DFT results

Formula	Space group	Case	Theory	Theoretical band gap [eV]	lab value
K2Na2PbO4	C2/m	-	HSE06 hybrid DFT	2.30	-
trichromium silicide (Cr3Si)	Pm-3n	-	HSE12s+SOC	0.00	band gap 0 eV (A15, metallic, no gap)
CaS	P63/mmc	-1% uniaxial strain along [11-20]	DD-PBE0	3.95	unstrained CaS (Fm-3m): band gap 4.4 eV (indirect)
BaPdZnSi	R3m	-	r2SCAN meta-GGA	0.00	-
Zn3S2Te	Imm2	-	HSE06 hybrid DFT	2.09	-
YScIn2N4	C2/m	+2.4% biaxial strain in the (001) plane, other dimensions held	DFT (PBEsol)	1.49	-
chalcopyrite zinc germanium diarsenide	-	2 GPa	TASK	1.27	ZnGeAs2 (chalcopyrite, I-42d) at ambient pressure: band gap 1.15 eV (300 K)
CaThBr6	C2/m	-	DD-RSH-CAM	6.18	-
In6P4SbAs	Cm	-3% biaxial strain in the (010) plane	HSE06 hybrid DFT	0.75	-
AgAlSeTe	I212121	-	HSE06 hybrid DFT	2.06	-
In4TeSe2S	Cm	-4.5% biaxial strain in the (100) plane, other dimensions held	HSE06+D3(BJ)	1.52	-
LaBiAl2O6	I4mm	-	PBEsol+D3(BJ)	2.85	-
ScGaSe2Te	Imm2	-	DFT (PBEsol)	0.00	-
CaZnAl4	F-43m	on the lattice of CaMgAl4	revTPSS	0.00	-
AlSn3C3N	Pm	-	HSE06 hybrid DFT	1.83	-
NaSc2BiO6	R3	at 8 GPa	HSE06 hybrid DFT	3.69	-
LaRhAsF	P4/nmm	-	HSE06 hybrid DFT	0.00	-
LaYS2	P4/mmm	-	r2SCAN meta-GGA	0.00	-
Ag2CdO4	I4_1/a	-	GW (G0W0@r2SCAN)	1.82	-
CaMo2O5	Pmmn	in the CaV2O5 lattice	SOGGA	0.00	-
RuPt	Pm-3m	on the lattice of RuAl	HSE06 hybrid DFT	0.00	-
hexagonal WSi2	P6222	-	GW (G0W0@HSE06)	0.21	WSi2 (hexagonal, P6222): band gap 0.4 eV (film, thermal gap from intrinsic region above 800 K, metastable phase, sheet resistivity vs temperature)
Cu2YGaS4	I-4	-	HSE06 hybrid DFT	2.67	-
FeTaO4	I-4m2	-	DFT (PBEsol)	1.03	-